First-principles data

Compound  Symmetry  Method  ΔE<sub>mix</sub> vs. R3m CdGaSbS and R3m CdInSbS [meV atom⁻¹]
Cd<sub>3</sub>In<sub>2</sub>GaSb<sub>3</sub>S<sub>3</sub>  Cm  optPBE-vdW  -0.632